Calculated properties

At the vdW-DF-cx level, PdAlO2 (space group R-3m) shows a density of states within about 0.4 eV of the Fermi level of 0.174 states/eV per atom.
At the HSE06 level, monoclinic ordered Al$_{0.5}$Ga$_{0.5}$P$_{0.375}$As$_{0.5}$Sb$_{0.125}$ (space group Pm, monoclinic) shows a highest zone-centre vibration of the computed cell of 439.8 cm⁻¹ and an energy of mixing from Ga8P3As4Sb and Al8P3As4Sb in the Pm structure of 3.178 meV/atom.
According to r2SCAN, rhombohedral NaAg$_2$ScCl$_6$ (space group R-3, rhombohedral) (remark: without LO-TO splitting) has a top optical phonon of 284 cm-1.
At the MS-B86bl level, trigonal LiMn$_3$S$_4$F$_2$ (space group P-3m1, trigonal) (+2% uniaxial strain along [11-20]) shows a net moment of 1.2 μB/atom.
According to LDA, tetragonal MgGa$_2$SiN$_4$ (space group I-42m, tetragonal) (at 3 GPa) has a volume of 11 Å³/atom.
At the PET-OMat-S (machine-learned potential) level, zincblende MgTe (+1.6% uniaxial strain along [001]) shows a mean lattice thermal conductivity at 300 K of 14.89 W/(m K), a lattice thermal conductivity across the c axis at 300 K of 14.55 W/(m K), a lattice thermal conductivity along the c axis at 300 K of 15.57 W/(m K) and a mean lattice thermal conductivity at 300 K with a single isotope of each element of 15.44 W/(m K).
At the PET-MAD-S 1.6 (machine-learned potential) level, monoclinic Rb$_2$PbCd$_2$Te$_4$ (space group C2/m, monoclinic) shows a lowest optical phonon at the zone centre (negative if imaginary) of 31.40 cm⁻¹.
According to HSE12, tetragonal WFe$_3$Si$_2$ (space group P4/mmm, tetragonal) (+1.5% uniaxial strain along [100], other dimensions held) has a theoretical band gap of 0.0 eV.